According to DFT-LDA, a substitutional Sb impurity at the Ta site (SbTa) in tantalum niobium molybdenum sulfide (TaNb2MoS8) [P-6m2, #187] (1 in 4) has an electronic DOS in a window of about ±0.4 eV centered on the Fermi energy of 0.509 states/eV per atom and a largest local magnetic moment (spin contribution) of 0.000 μ_B.
According to r²SCAN, a substitutional Ag impurity at the Ti site (AgTi) in intermetallic TiMnCu4Ga2 [P4/mmm, #123] (1 in 4) has an electronic DOS in a window of about ±0.4 eV centered on the Fermi energy of 0.360 states/eV per atom, a near-EF spin polarization of -0.83 %, a net spin magnetisation per cell of 16.53 μ_B and a largest local magnetic moment (spin contribution) of 3.967 μ_B.
At the HSE level, niobium cobalt antimonide (Nb3CoSb) [P21/m, #11] shows an electronic DOS in a window of about ±0.4 eV centered on the Fermi energy of 0.473 states/eV per atom.
At the HSE level, a substitutional Li impurity at the Pd site (LiPd) in MnP-type PdSi (1 in 16) shows an electronic DOS in a window of about ±0.4 eV centered on the Fermi energy of 0.226 states/eV per atom.
At the r²SCAN+rVV10 level, Cu substituting for Fe (next to 8 Fe) in D03 Fe3Ga [Fm-3m] (1 in 24) shows an electronic DOS in a window of about ±0.4 eV centered on the Fermi energy of 0.733 states/eV per atom, a near-EF spin polarization of -54.66 % and a largest local magnetic moment (spin contribution) of 2.713 μ_B.
At the HSE12s level, a substitutional Mg impurity at the Zn site (MgZn) (next to 1 Pd and 2 Zn) in intermetallic Ba3Pd2Zn4 [C2/m, #12] (1 in 12) shows an electronic DOS in a window of about ±0.4 eV centered on the Fermi energy of 0.560 states/eV per atom.
According to HSE, a substitutional Cl impurity at the B site (ClB) in palladium nickel boride (PdNi2B) [Cmcm, #63] (1 in 6) (remark: doubtful: it relaxed to a cell whose proportions differ from the given one's by over 8%) has an electronic DOS in a window of about ±0.4 eV centered on the Fermi energy of 0.373 states/eV per atom.
According to r²SCAN, a substitutional Cl impurity at the Se site (ClSe) (next to 1 Ti and 2 Zr) in zirconium titanium selenide (ZrTiSe4) [P2/m, #10] (1 in 16) has an electronic DOS in a window of about ±0.4 eV centered on the Fermi energy of 0.367 states/eV per atom.
According to r²SCAN, a substitutional In impurity at the Ge site (InGe) (site 1 of 2) in palladium germanide (Pd2Ge) [P31m, #157] (1 in 9) has an electronic DOS in a window of about ±0.4 eV centered on the Fermi energy of 0.264 states/eV per atom.
According to r²SCAN, Zr2N2Te [P-3m1, #164] has an electronic DOS in a window of about ±0.4 eV centered on the Fermi energy of 0.106 states/eV per atom.
At the HSE level, intermetallic Y5Ir2In4 [Pbam, #55] shows an electronic DOS in a window of about ±0.4 eV centered on the Fermi energy of 0.424 states/eV per atom.
At the HSE level, intermetallic Co3ZnGa2 [P4/mmm, #123] shows an electronic DOS in a window of about ±0.4 eV centered on the Fermi energy of 0.226 states/eV per atom.